Simulation summary

Task: estimate the PBEsol on r²SCAN+rVV10 geometries result for an MFM capacitor at 0 V (ferroelectric: tetragonal P4mm PbTiO$_3$ (001), both electrodes: Cr (001)) (16 cation planes thick, ending in TiO2 below and PbO above, bcc Cr strained to fit the film, abrupt single-domain model, polarized toward the top interface) (remark: the same calculation in HSE06 missed its lab check; carriers spilled into the film in r2SCAN+rVV10, so barriers and fields reflect a pinned band edge, not the interface).
Answer: electron Schottky barrier height with polarization pointing away from the interface 0.24 eV, n-type Schottky barrier with polarisation pointing towards the interface -0.13 eV, Schottky barrier for holes Φ$_{Bp}$ (P away from the contact) 1.44 eV and hole Schottky barrier height with polarization pointing toward the interface 1.82 eV

Q: What does PBEsol give for substitutional Ni on the Ti site at the coherent C54 TiSi$_2$(001)/O-terminated α-quartz SiO$_2$(0001) interface (0.59 nm² per solute atom, 1:1 coincidence of surface unit cells, 0.1° in-plane rotation, strain in SiO$_2$ of -2.9% and -3.4%, a-axis shortest and c-axis longest) (remark: not checked against measurements; an idealized interface, with no sites tried inside the SiO2)?
A: The energy of the solute at its most stable segregation site minus that on a substitutional site in bulk TiSi$_2$ is -1.19 eV.

Task: estimate the PBE0-D3(BJ) on r²SCAN+rVV10 geometries result for one triplet O2 molecule in SiN:H (Si-rich, amorphous, H content 13 at.%, model Si$_{52}$N$_{56}$H$_{16}$) (guest in the most stable position of one cell, its centre 2.46 Å from the nearest atom of the empty glass, nearest guest–host pair O–H at 2.47 Å) (remark: not checked against measurements; the glass is a bond-switching model; the search can miss sites where the gas takes an electron or reacts).
Answer: insertion energy (from the gas phase, negative when bound) -0.04 eV

Q: What does r²SCAN give for an O atom (bonded to 3 In and 1 Ga; 3.08 Å from the defect) at an O vacancy (charge 0; the missing O was bonded to 3 In; nearest metals In at 1.7 Å, In at 2.1 Å, In at 2.5 Å, In at 3.1 Å and In at 3.1 Å) in In-Ga-Zn oxide (amorphous, 4:1:1 metal atomic ratio) (remark: such values missed their lab check; a learned potential made the glass; it may ionize in a larger cell)?
A: The ¹⁷O quadrupole coupling C_Q (eQV_zz/h) is -1.94 MHz and the η (EFG) is 0.65.

Task: estimate the HSE06 result for the ($\mathrm{Si_{Al}}$ + $\mathrm{S_{N}}$) complex in aluminum nitride (charge +1, spin 1/2, about Cs symmetry, nucleus: Al with 4 N at 1.88 to 1.94 Å, 2.65 Å from the atom with the most spin, mean of 2 alike) (remark: the isotropic part lacks core polarization).
Answer: smallest-magnitude principal component of A(²⁷Al) -2.06 MHz, aluminum-27 A-tensor principal value ranked second by magnitude -18.2 MHz and largest-magnitude principal value of the ²⁷Al hyperfine tensor -18.2 MHz

Task: estimate the PBEsol ΔSCF on r²SCAN geometries result for the ($\mathrm{Si_{In}}$ + $\mathrm{Be_{Ga}}$) complex in CuAu-type InGaAs$_2$ (In and Ga in alternate (001) planes (the real alloy is mostly random), charge 0, atom: As with 1 Si at 2.40 Å, 1 Be at 2.41 Å, 1 Ga at 2.53 Å and 1 In at 2.65 Å, 2.4 Å from the defect) (remark: such values missed their lab check; one k-point can split like atoms by about 0.3 eV).
Answer: As 3d core-level shift (CLS) referenced to the ideal bulk crystal 0.20 eV

Q: What does harmonic transition-state theory on r²SCAN+rVV10//rev-vdW-DF2 give for the reaction Ru(Me-amd)2(CO)2* → Ru(CH3NC(CH3)NCH2)(Me-amd)(CO)2* + H* on Ru(10-15) precovered with 11.8 H per nm² (1.69 nm² cell, Me-amd: N,N'-dimethylacetamidinate) (remark: the same calculation in rev-vdW-DF2 missed its lab check on clean surfaces' barriers; an adsorbed state may be short-lived; may be too fast, as any rise to the separated fragments isn't counted)?
A: The log10 k$_{fwd}$ (s⁻¹) at 200 °C is 4.1, the log10 k$_{fwd}$ (s⁻¹) at 300 °C is 5.8 and the log10 k$_{fwd}$ (s⁻¹) at 400 °C is 7.0.

Q: What does PBEsol ΔSCF on r²SCAN+rVV10 geometries give for an O atom (in C4H12NO3Si; bonded to O and Si; accepting an H bond from O) of the adsorbed product of the step O-SiH2(NEt2)* + O3 → O-SiH(NEt2)(OOOH)* (earlier: SiH2(NEt2)2 binds at O-H and loses NEt2 as HNEt2) on α-cristobalite SiO2(101) with 4.9 single silanols per nm² (coverage 0.61 per nm²) (remark: its lab check passed, but had no case like this; the product may have lower forms; less sure, as electrons probably drifted into a level that the hole pulls down)?
A: The O 1s binding energy (referenced to the vacuum level of the adsorbate-free surface, calibrated to one measured line) is 538.78 eV and the O 1s CLS relative to the substrate component is 0.83 eV.

Task: estimate the PBEsol result for polar orthorhombic (Pca21) ZrO2 with La on 6.25% of the cation sites and Nb on 6.25% of the cation sites (clamped to the polar phase's (001) plane at -2% biaxial strain, in its own lowest orientation, one quasi-random Zr28La2Nb2O64 cell) (remark: not checked against measurements).
Answer: total energy difference with respect to the Pca2_1 ferroelectric film -20.7 meV per formula unit

Q: What does HISS give for a Sb_Si substitution at a Si dangling bond backed by two C and one N, near the interface of nitridated SiO2 on 4H-SiC(11-20) (distance 0.7 Å from interface 1 into 4H-SiC) (remark: one site in one model; one charge is only metastable; the same calculation in HSE06 missed its lab check)?
A: The 0/-1 trap level above the valence band edge of 4H-SiC is 4.33 eV.

Q: What does optB88-vdW//rev-vdW-DF2 give for the reaction N2O* → NO* + N* on Ir(111) precovered with 1.9 (EtCp) per nm² (1.61 nm² cell) (remark: the same calculation in rev-vdW-DF2 missed its lab check on clean surfaces' barriers; the layer rearranges into a lower form than its reference)?
A: The reverse activation energy relative to the separately adsorbed products is 1.58 eV.

Task: estimate the PBEsol result for a SnS-type SnGeSSe monolayer with Ge and Se on top and Sn and S on the bottom (relaxed from a polar start) (remark: not checked against measurements).
Answer: effective charge per metal atom averaged over the polar displacement 5.3 e